Within SCAN+rVV10, InAuAgBa2 (Pmmm, No. 47) (remark: doubtful: it includes the strain energy of another functional's geometry) is found to have a formation enthalpy of -0.6 eV atom⁻¹.
Within LDA, C6H12CuN2O8 (P-1) (remark: doubtful: it includes the strain energy of another functional's geometry) is found to have a formation enthalpy of -0.8 eV atom⁻¹.
Pb2Al3MnY3 (P-62m, No. 189) was studied in AM05 (remark: doubtful: it includes the strain energy of another functional's geometry), where its formation enthalpy equals -0.4 eV atom⁻¹.
Ti2TaW5 (P42/mmc) was studied in PET-MAD-S 1.6 (machine-learned potential), where its formation enthalpy equals -0.1 eV atom⁻¹.